First-principles data

crystal, case, functional, remark, specific resistance added to the clean boundary's [fΩ m²], specific resistance [fΩ m²], mean electron reflection probability [%], Landauer conductance per area [×10¹⁵ S/m²]
W substituting for Ni at the Σ3 (111)[1-10] symmetric tilt grain boundary in CsCl-type NiAl, 3.52 solute atoms per nm², PBEsol + Landauer transport, the same calculation in r2SCAN missed its lab check on pure metals' clean boundaries; may not be converged, 0.506, 1.18, 56.2, 0.4747